Mo1 Se2 Te2 W1 in P3m1, no. 156, -2.4% uniaxial deformation along [1-100] | optB88-vdW (remark: without LO-TO splitting) | highest zone-center phonon frequency: 308 cm⁻¹
TiCu in P4/nmm, -4.5% biaxial strain in the (001) plane | LDA (remark: without LO-TO splitting) | highest zone-center phonon frequency: 319 cm⁻¹
Al2 Co1 Cu1 in Fm-3m, no. 225, at the lattice parameters of IrCoAl₂ | r2SCAN (remark: doubtful; without LO-TO splitting) | highest zone-center phonon frequency: 318 cm⁻¹
hexagonal close-packed Al, (0001) in-plane biaxial strain of +1% | EAM (force field) (remark: without LO-TO splitting) | highest zone-center phonon frequency: 298 cm⁻¹